Simulation summary

Q: What does r²SCAN+rVV10 give for the band of the O-H stretch of weakly hydrogen-bonded OH bonded to Si (the higher in wavenumber of 2 such; one mode per cell) at the reacting site after the step O-H* + RuCpEt(CO)2 → O-Ru(C5H5)(CO)2* + C2H6 on (101) surface of α-cristobalite SiO2 with 4.9 Q³ silanols/nm² (lateral cell size 1.6 nm²) (remark: such values missed their lab check in r2SCAN+rVV10; the product may have lower forms)?
A: The harmonic wavenumber is 3824 cm-1 and the harmonic wavenumber with D in place of H is 2784 cm-1.